{"formula": "ScHf6N8", "sg": "Fm-3m", "xc": "r²SCAN", "ω_log (r2SCAN) [meV]": 31.5, "λL (clean limit, r2SCAN) [nm]": 43, "coherence length ξ of the defect-free superconductor calculated with the r2SCAN functional [nm]": 1729, "relative spread of the superconducting gap Δk across the Fermi surface in r2SCAN [%]": 21, "r2SCAN product λ⟨ω²⟩ of EPC constant and mean square phonon frequency [meV²]": 833}
{"formula": "Cr3Si-type V3As", "xc": "r²SCAN", "ω_log (r2SCAN) [meV]": 29.0, "λL (clean limit, r2SCAN) [nm]": 103, "coherence length ξ of the defect-free superconductor calculated with the r2SCAN functional [nm]": 406, "r2SCAN product λ⟨ω²⟩ of EPC constant and mean square phonon frequency [meV²]": 383}
{"formula": "NbVB4", "sg": "P6/mmm", "xc": "r²SCAN", "ω_log (r2SCAN) [meV]": 37.9, "λL (clean limit, r2SCAN) [nm]": 37, "coherence length ξ of the defect-free superconductor calculated with the r2SCAN functional [nm]": 208, "relative spread of the superconducting gap Δk across the Fermi surface in r2SCAN [%]": 64, "r2SCAN product λ⟨ω²⟩ of EPC constant and mean square phonon frequency [meV²]": 1199}
{"formula": "ScZr3N4", "sg": "Pm-3m", "xc": "r²SCAN", "ω_log (r2SCAN) [meV]": 34.7, "λL (clean limit, r2SCAN) [nm]": 32, "coherence length ξ of the defect-free superconductor calculated with the r2SCAN functional [nm]": 150, "relative spread of the superconducting gap Δk across the Fermi surface in r2SCAN [%]": 58, "electron–phonon coupling constant times mean square phonon energy [meV²]": 1085}
{"formula": "Zr3Rh3In", "sg": "Cmcm", "xc": "r²SCAN", "ω_log (r2SCAN) [meV]": 11.6, "λL (clean limit) [nm]": 70, "coherence length ξ of the defect-free superconductor calculated with the r2SCAN functional [nm]": 740, "r2SCAN product λ⟨ω²⟩ of EPC constant and mean square phonon frequency [meV²]": 97}
{"formula": "Hf2GaSb3", "sg": "P-4m2", "xc": "r²SCAN", "ω_log (r2SCAN) [meV]": 13.3, "λL (clean limit, r2SCAN) [nm]": 57, "coherence length ξ of the defect-free superconductor calculated with the r2SCAN functional [nm]": 1541, "r2SCAN product λ⟨ω²⟩ of EPC constant and mean square phonon frequency [meV²]": 91}
{"formula": "HfTi2N3", "sg": "Immm", "xc": "r²SCAN", "ω_log (r2SCAN) [meV]": 26.6, "λL (clean limit) [nm]": 38, "coherence length ξ of the defect-free superconductor calculated with the r2SCAN functional [nm]": 46, "relative spread of the superconducting gap Δk across the Fermi surface in r2SCAN [%]": 45, "r2SCAN product λ⟨ω²⟩ of EPC constant and mean square phonon frequency [meV²]": 1054}
{"formula": "Hf3ZrN2", "sg": "Pm", "xc": "r²SCAN", "ω_log (r2SCAN) [meV]": 22.6, "λL (clean limit, r2SCAN) [nm]": 61, "coherence length ξ of the defect-free superconductor calculated with the r2SCAN functional [nm]": 573, "r2SCAN product λ⟨ω²⟩ of EPC constant and mean square phonon frequency [meV²]": 493}